DFT results

zinc oxide (space group P3m1) | r2SCAN+SOC (remark: The undoped crystal's own electrons and holes change the coefficient by 10 μV/K or more up to 10¹⁸ per cm³ at 900 K, and the second set's often at heavier doping and lower temperature too. Those values hang on the gap, and on giving electrons and holes the same relaxation time. r2SCAN usually makes a gap too narrow. HSE06 gives these bands a gap of 2.44 eV) | intrinsic Seebeck coefficient along the a axis at 600 K -762 μV K⁻¹ | intrinsic c-axis thermopower at 600 K -856 μV K⁻¹
MgSb2Te4 (space group R-3m) | r2SCAN+SOC (remark: The undoped crystal's own electrons and holes change the coefficient by 10 μV/K or more up to 10¹⁸ per cm³ at 600 K and up to 10¹⁹ at 900 K, and the second set's often at heavier doping and lower temperature too. Those values, of which some even have their sign reversed, hang on the gap, and on giving electrons and holes the same relaxation time. r2SCAN usually makes a gap too narrow. HSE06 gives these bands a gap of 0.48 eV) | intrinsic c-axis thermopower at 600 K 36 μV K⁻¹
BaAgAs (space group P6_3/mmc) | HSE06+SOC | Seebeck coefficient S of the undoped material at room temperature 55 μV K⁻¹
Sr2Cu2ZnO2Se2 (space group I4/mmm) | HSE06+SOC | intrinsic Seebeck coefficient along the a axis at 900 K -556 μV K⁻¹ | intrinsic c-axis thermopower at 900 K -1101 μV K⁻¹
Ba2Ge (space group Pnma) | HSE06+SOC | Seebeck coefficient S of the undoped material at 900 K -45 μV K⁻¹
lanthanum copper oxytelluride (space group P4/nmm) | HSE06+SOC | intrinsic Seebeck coefficient along the a axis at 900 K 153 μV K⁻¹ | intrinsic c-axis thermopower at 900 K -1035 μV K⁻¹
Au2HfTe3 (space group C2/m) | r2SCAN+SOC (remark: The undoped crystal's own electrons and holes change the coefficient by 10 μV/K or more up to 10¹⁹ per cm³ at 600 K and up to 10²⁰ at 900 K, and the second set's often at heavier doping and lower temperature too. Those values, of which some even have their sign reversed, hang on the gap, and on giving electrons and holes the same relaxation time. r2SCAN usually makes a gap too narrow. HSE06 gives these bands a gap of 0.71 eV) | intrinsic Seebeck coefficient along the direction of highest electrical conductivity at 600 K -13 μV K⁻¹ | intrinsic Seebeck coefficient along the direction of highest electrical conductivity at 900 K -13 μV K⁻¹
ScRhSi2 (space group Pnma) | HSE06+SOC | Seebeck coefficient S of the undoped material at room temperature 2 μV K⁻¹ | Seebeck coefficient S of the undoped material at 600 K 4 μV K⁻¹ | Seebeck coefficient S of the undoped material at 900 K 7 μV K⁻¹
Sc2TiRh5B2 (space group P4/mbm) | r2SCAN+SOC (remark: The undoped crystal's own electrons and holes change the coefficient by 10 μV/K or more up to 10²¹ per cm³ at 300 K, up to 10²¹ at 600 K and up to 10²¹ at 900 K, and the second set's often at heavier doping and lower temperature too. Those values, of which some even have their sign reversed, hang on the overlap, and on giving electrons and holes the same relaxation time. r2SCAN can close a real gap) | intrinsic Seebeck coefficient along the a axis at 900 K -18 μV K⁻¹
CaBiCuS3 (space group P21/m) | HSE06+SOC | intrinsic Seebeck coefficient along the direction of highest electrical conductivity at 900 K -24 μV K⁻¹
Bi4O4Se3 (space group Amm2) | HSE06+SOC | b-axis Seebeck coefficient αb (undoped, T = 300 K) 729 μV K⁻¹ | intrinsic c-axis thermopower at room temperature -1324 μV K⁻¹
Cu2CdSiSe2S2 (space group Fmm2) | HSE06+SOC | Seebeck coefficient S of the undoped material at 900 K -690 μV K⁻¹
Sr5Bi2O2 (space group P4/mmm) | HSE06+SOC | Seebeck coefficient S of the undoped material at room temperature 34 μV K⁻¹
Bi4SiSe7 (space group P-3m1) | HSE06+SOC | intrinsic c-axis thermopower at room temperature -4 μV K⁻¹
α-Ce(SO4)2·4H2O | r2SCAN+SOC (remark: The undoped crystal's own electrons and holes change the coefficient by 10 μV/K or more up to 10¹⁸ per cm³ at 900 K, and the second set's often at heavier doping and lower temperature too. Those values hang on the gap, and on giving electrons and holes the same relaxation time. r2SCAN usually makes a gap too narrow. HSE06 gives these bands a gap of 2.56 eV; The holes are so heavy that they may hop rather than move in bands, which the calculation assumes) | intrinsic Seebeck coefficient along the a axis at 600 K 1166 μV K⁻¹ | b-axis Seebeck coefficient αb (undoped, T = 600 K) 1008 μV K⁻¹
hexagonal Laves phase HfAl2 | HSE06+SOC | intrinsic Seebeck coefficient along the a axis at room temperature -18 μV K⁻¹ | intrinsic Seebeck coefficient along the a axis at 600 K -3 μV K⁻¹ | intrinsic Seebeck coefficient along the a axis at 900 K -1 μV K⁻¹ | intrinsic c-axis thermopower at 600 K -1 μV K⁻¹ | intrinsic c-axis thermopower at 900 K -6 μV K⁻¹
YWC2 (space group Pnma) | HSE06+SOC | intrinsic c-axis thermopower at room temperature -8 μV K⁻¹ | intrinsic c-axis thermopower at 600 K -14 μV K⁻¹ | intrinsic c-axis thermopower at 900 K -23 μV K⁻¹
ReP3 (space group Pnma) | HSE06+SOC | Seebeck coefficient S of the undoped material at room temperature 13 μV K⁻¹ | Seebeck coefficient S of the undoped material at 600 K -20 μV K⁻¹ | Seebeck coefficient S of the undoped material at 900 K -37 μV K⁻¹
ordered Sc2Te2.5S0.5 (space group C2/m) | r2SCAN+SOC (remark: The undoped crystal's own electrons and holes change the coefficient by 10 μV/K or more up to 10²¹ per cm³ at 300 K, up to 10²¹ at 600 K and up to 10²¹ at 900 K, and the second set's often at heavier doping and lower temperature too. Those values, of which some even have their sign reversed, hang on the overlap, and on giving electrons and holes the same relaxation time. r2SCAN can close a real gap) | Seebeck coefficient S of the undoped material at room temperature 12 μV K⁻¹ | Seebeck coefficient S of the undoped material at 600 K 4 μV K⁻¹ | Seebeck coefficient S of the undoped material at 900 K -5 μV K⁻¹
Ba4Si2Te5Se3 (space group P1) | HSE06+SOC | Seebeck coefficient S of the undoped material at 900 K -96 μV K⁻¹
WMo3Te2Se6 (space group P3m1) | HSE06+SOC | intrinsic c-axis thermopower at 900 K -812 μV K⁻¹
tetragonal palladium oxide (space group P4_2/mmc) | HSE06+SOC | intrinsic Seebeck coefficient along the a axis at 600 K 344 μV K⁻¹ | intrinsic Seebeck coefficient along the a axis at 900 K 249 μV K⁻¹ | intrinsic c-axis thermopower at 600 K -397 μV K⁻¹ | intrinsic c-axis thermopower at 900 K -316 μV K⁻¹
AgAuTeSe3 (space group P21/m) | r2SCAN+SOC (remark: The undoped crystal's own electrons and holes change the coefficient by 10 μV/K or more up to 10¹⁹ per cm³ at 300 K, up to 10²⁰ at 600 K and up to 10²⁰ at 900 K, and the second set's often at heavier doping and lower temperature too. Those values hang on the overlap, and on giving electrons and holes the same relaxation time. r2SCAN can close a real gap. HSE06 gives these bands a gap of 0.28 eV) | S (undoped, second-best conducting axis, 900 K) 65 μV K⁻¹
Bi4GeSe7 (space group P-3m1) | r2SCAN+SOC (remark: The undoped crystal's own electrons and holes change the coefficient by 10 μV/K or more up to 10¹⁸ per cm³ at 300 K, up to 10¹⁹ at 600 K and up to 10²⁰ at 900 K, and the second set's often at heavier doping and lower temperature too. Those values, of which some even have their sign reversed, hang on the gap, and on giving electrons and holes the same relaxation time. r2SCAN usually makes a gap too narrow. HSE06 gives these bands a gap of 0.23 eV) | Seebeck coefficient S of the undoped material at 600 K -45 μV K⁻¹ | Seebeck coefficient S of the undoped material at 900 K -43 μV K⁻¹
Hg2GeSiAs4 (space group I-4) | HSE06+SOC | Seebeck coefficient S of the undoped material at room temperature -148 μV K⁻¹ | Seebeck coefficient S of the undoped material at 600 K -98 μV K⁻¹ | Seebeck coefficient S of the undoped material at 900 K -81 μV K⁻¹
Ba3Ge2N2 (space group P2_1/m) | r2SCAN+SOC (remark: The undoped crystal's own electrons and holes change the coefficient by 10 μV/K or more up to 10²¹ per cm³ at 300 K, up to 10²¹ at 600 K and up to 10²¹ at 900 K, and the second set's often at heavier doping and lower temperature too. Those values, of which some even have their sign reversed, hang on the overlap, and on giving electrons and holes the same relaxation time. r2SCAN can close a real gap. HSE06 gives these bands no gap) | intrinsic Seebeck coefficient along the direction of highest electrical conductivity at room temperature -6 μV K⁻¹ | S (undoped, second-best conducting axis, 300 K) -3 μV K⁻¹ | S (undoped, second-best conducting axis, 600 K) -6 μV K⁻¹
AgHgSbSe2 (space group P2_1/m) | r2SCAN+SOC (remark: The undoped crystal's own electrons and holes change the coefficient by 10 μV/K or more up to 10¹⁸ per cm³ at 300 K, up to 10¹⁹ at 600 K and up to 10²⁰ at 900 K, and the second set's often at heavier doping and lower temperature too. Those values, of which some even have their sign reversed, hang on the gap, and on giving electrons and holes the same relaxation time. r2SCAN usually makes a gap too narrow. HSE06 gives these bands a gap of 0.33 eV) | undoped Seebeck coefficient along the third-best conducting direction at 600 K 120 μV K⁻¹ | undoped Seebeck coefficient along the third-best conducting direction at 900 K 93 μV K⁻¹
Heusler LiAg2In (space group Fm-3m) | HSE06+SOC | Seebeck coefficient S of the undoped material at room temperature 0 μV K⁻¹ | Seebeck coefficient S of the undoped material at 600 K 1 μV K⁻¹ | Seebeck coefficient S of the undoped material at 900 K 1 μV K⁻¹
BiTe2 (space group C2/m) | HSE06+SOC | undoped Seebeck coefficient along the third-best conducting direction at room temperature -9 μV K⁻¹
Cu2HgSiSe4 (space group I-42m) | HSE06+SOC | Seebeck coefficient S of the undoped material at 600 K -514 μV K⁻¹ | Seebeck coefficient S of the undoped material at 900 K -343 μV K⁻¹
Sr3In2P4 (space group Pnnm) | HSE06+SOC | intrinsic Seebeck coefficient along the a axis at 600 K -484 μV K⁻¹ | intrinsic c-axis thermopower at 600 K -592 μV K⁻¹
WNiP2 (space group P6_3/mmc) | HSE06+SOC | intrinsic c-axis thermopower at room temperature 9 μV K⁻¹ | intrinsic c-axis thermopower at 600 K 17 μV K⁻¹